DFT results

La2Au3As3 (P63/mcm), 197Au Mössbauer spectrum
functional: r2SCAN+rVV10
gold quadrupole splitting Δ: 4.81 mm/s
EFG tensor eigenvalue Vzz for Au: 44.9 ×10²¹ V/m²
Au-site field-gradient asymmetry parameter: 0.25

Pd₅IrSe₁₂ (C2/m), 193Ir Mössbauer spectrum
functional: r2SCAN+rVV10
iridium quadrupole splitting Δ: 1.84 mm/s
EFG tensor eigenvalue Vzz for Ir: 11.9 ×10²¹ V/m²
Ir-site field-gradient asymmetry parameter: 0.01

CaAu₂Sb (Pmmm), 197Au Mössbauer spectrum
functional: DFT (r2SCAN)
gold quadrupole splitting Δ: 3.89 mm/s
EFG tensor eigenvalue Vzz for Au: 35.9 ×10²¹ V/m²
Au-site field-gradient asymmetry parameter: 0.37

Y3RhIr2ZnSn2 (Amm2), 193Ir Mössbauer spectrum
functional: DFT (r2SCAN)
iridium quadrupole splitting Δ: 5.50 mm/s
EFG tensor eigenvalue Vzz for Ir: 34.1 ×10²¹ V/m²
Ir-site field-gradient asymmetry parameter: 0.53

Sr₃AuGa (C2/m), 197Au Mössbauer spectrum
functional: DFT (r2SCAN)
gold quadrupole splitting Δ: -1.03 mm/s
EFG tensor eigenvalue Vzz for Au: -8.84 ×10²¹ V/m²
Au-site field-gradient asymmetry parameter: 0.81

V₂RhIr (Amm2), 193Ir Mössbauer spectrum
functional: DFT (r2SCAN)
iridium quadrupole splitting Δ: 1.03 mm/s
EFG tensor eigenvalue Vzz for Ir: 6.68 ×10²¹ V/m²
Ir-site field-gradient asymmetry parameter: 0.12

ScAuGa2 (P4/mmm), 197Au Mössbauer spectrum
functional: DFT (r2SCAN)
gold quadrupole splitting Δ: 0.39 mm/s
EFG tensor eigenvalue Vzz for Au: 3.66 ×10²¹ V/m²
Au-site field-gradient asymmetry parameter: 0.00

ScHfIrAu (P4mm), 197Au Mössbauer spectrum
functional: DFT (r2SCAN)
gold quadrupole splitting Δ: 0.15 mm/s
EFG tensor eigenvalue Vzz for Au: 1.41 ×10²¹ V/m²
Au-site field-gradient asymmetry parameter: 0.00